Calculated properties

We ran HISS on a (100) thin film of Ba<sub>2</sub>TiSe<sub>4</sub> (around 7 Å in thickness, indices relative to the ordered structure's axes, outermost Se exchanged for S) and found that its electron affinity is 3.90 eV. We ran WC on a (11-20)-oriented surface of Sc<sub>4</sub>Pd<sub>2</sub>AuIn (space group No. 166) (d<sub>slab</sub> = 11.8 Å) (remark: doubtful: it includes the strain energy of another functional's geometry) and found that its surface energy is 1.22 J/m2. We ran HLE17 on Rb<sub>3</sub>CrH<sub>6</sub> (space group No. 225) and found that its magnetic moment is 0.30 μB/atom. We ran sX-LDA on a 2D form of BiSeBr (space group No. 156) (4-layer) (remark: doubtful) and found that its electron affinity is 4.81 eV. We ran HISS on a 2D form of SiC (space group No. 160) (2-layer) (remark: doubtful) and found that its electron affinity is 2.33 eV. Experimentally, SiC (4H, P63mc) has an electron affinity of 3.17 eV. When the (010) surface of CuGeNO (space group Pmc21) (6.7 Å film) is calculated with r2SCAN, the calculated band gap is 1.08 eV. When the P<sub>N</sub> defect in Ga<sub>4</sub>NAs<sub>2</sub>Sb (space group No. 82) (1 out of 4) is calculated with optPBE-vdW (remark: doubtful: it includes the strain energy of another functional's geometry), the substitution energy is -0.56 eV. When the Nb<sub>Hf</sub><sup>0</sup> defect in Hf<sub>2</sub>NbC<sub>3</sub> (space group No. 164) (24-atom supercell, referenced to the pure elements) is calculated with HSE06 (remark: doubtful: it includes the strain energy of another functional's geometry), the formation energy is 0.83 eV. When a (11-20)-oriented surface of Li<sub>6</sub>NCl<sub>3</sub> (space group No. 164) (d<sub>slab</sub> = 3.6 Å) is calculated with HSE12, the electron affinity is 1.61 eV. When a sheet of NbS2 (space group P-6m2) (3 layers) is calculated with vdW-DF-C09, the work function is 6.12 eV. When the O<sub>i</sub><sup>0</sup> defect in Ta<sub>2</sub>Nb (space group No. 139) (calculated in a cell of 27 atoms) is calculated with PBEsol, the density of states within about 0.4 eV of the Fermi level is 1.115 states/eV per atom. When a (101)-oriented surface of TiBi<sub>4</sub> (space group No. 124) (d<sub>slab</sub> = 8.9 Å) is calculated with HSE06 (remark: doubtful: it includes the strain energy of another functional's geometry), the surface energy is 0.49 J/m2. We ran MACE-MPA-0 (machine-learned potential) on the V<sub>Fe</sub><sup>0</sup> defect (site 1 of 3) in Fe<sub>5</sub>Co<sub>6</sub>Ga (space group No. 71) (24-atom supercell, referenced to the pure elements) and found that its formation energy is 1.98 eV. We ran SCAN+rVV10 on TiNb2Mo5 (space group I4/mmm) and found that its density of states within about 0.4 eV of the Fermi level is 0.769 states/eV per atom. When the V<sub>P</sub><sup>0</sup> defect (7-fold site) in MgAuP (space group No. 156) (24-atom supercell, referenced to the pure elements) is calculated with HSE06 (remark: doubtful: it includes the strain energy of another functional's geometry), the formation energy is 1.99 eV. When the Pd<sub>Ag</sub><sup>0</sup> defect in CaPd<sub>2</sub>Ag<sub>4</sub> (space group No. 139) (calculated in a cell of 28 atoms) is calculated with WC, the density of states within about 0.4 eV of the Fermi level is 0.372 states/eV per atom. When a (001)-oriented surface of MnSe<sub>2</sub>O<sub>5</sub> (space group No. 15) (d<sub>slab</sub> = 10.2 Å) is calculated with r2SCAN, the surface energy is 0.24 J/m2. When the Ga<sub>Mo</sub> defect in Mg<sub>2</sub>Mo<sub>3</sub>O<sub>8</sub> (space group No. 186) (1 out of 6) is calculated with PBEsol (remark: doubtful: a label or description may not fit the structure that was computed), the substitution energy is 1.30 eV. When ordered W<sub>0.625</sub>Mo<sub>0.375</sub> (space group No. 123) is calculated with r2SCAN, the lattice constant a is 3.162 Å and the lattice constant c is 12.65 Å. We ran r²SCAN+rVV10 on SrSbAsO<sub>6</sub> (space group No. 149) and found that its calculated band gap is 3.92 eV. When a (101)-oriented surface of Co<sub>4</sub>CuAl<sub>5</sub> (space group No. 123) (d<sub>slab</sub> = 11.1 Å) is calculated with HSE06, the work function is 4.17 eV. When the Ag<sub>i</sub><sup>0</sup> defect in Sr<sub>2</sub>Pd<sub>3</sub>AgBi<sub>4</sub> (space group No. 115) (calculated in a cell of 30 atoms) is calculated with r²SCAN+D3(BJ)-ATM+SOC, the density of states within about 0.4 eV of the Fermi level is 0.399 states/eV per atom. When a (110)-oriented surface of Mn<sub>4</sub>FePtNi<sub>4</sub> (space group No. 99) (d<sub>slab</sub> = 6.1 Å) is calculated with r2SCAN, the density of states within about 0.2 eV of the Fermi level is 0.560 states/eV per atom, the spin polarisation near the Fermi level is -46.32 % and the largest spin moment on one atom is 4.039 μB. When the V<sub>Au</sub><sup>0</sup> defect (next to 11 Au, 1 Ba and 1 Zn) in BaAu<sub>11</sub>Zn (space group No. 2) (calculated in a cell of 26 atoms) is calculated with AM05, the density of states within about 0.4 eV of the Fermi level is 0.271 states/eV per atom. We ran EV93 on a (110)-oriented surface of TaW<sub>2</sub>Mo<sub>8</sub> (space group No. 12) (d<sub>slab</sub> = 12.4 Å) and found that its density of states within about 0.2 eV of the Fermi level is 0.733 states/eV per atom. When Si substituting for Pd in Pd (space group Fm-3m) (1 in 27) is calculated with PBEsol, the substitution energy is -2.15 eV. We ran N12 on In<sub>3</sub>Ga<sub>5</sub>Al<sub>2</sub>As<sub>2</sub>Sb<sub>8</sub> (space group No. 6) and found that its volume is 29.2 Å³/atom. When the Ir<sub>Rh</sub> defect in SrRhPF (space group No. 129) (1 out of 8) is calculated with vdW-DF3-opt1, the density of states within about 0.4 eV of the Fermi level is 0.461 states/eV per atom. When a neutral Cu vacancy (site 2 of 3) in NiCu5Al6 (space group Cmmm) (36-atom cell) is calculated with r2SCAN, the largest shift of a host atom is 0.125 Å. When Mg substituting for Cu in CaCuO2 (space group P4/mmm) (25% Mg) is calculated with PBEsol+DMFT, the largest lasting moment of a d shell in the paramagnet is 0.400 μB and the largest instantaneous moment of a d shell is 0.901 μB. We ran r2SCAN on a neutral Fe-on-P antisite in ScFe2CP (space group Cmcm) (30-atom cell, from the pure elements) and found that its formation energy is 4.04 eV. We ran PBEsol on a neutral Ga-on-Ni antisite (next to 6 Al and 2 Ga) in Ni6GaAl5 (space group Cmmm) (36-atom cell, from the pure elements) and found that its formation energy is 1.75 eV.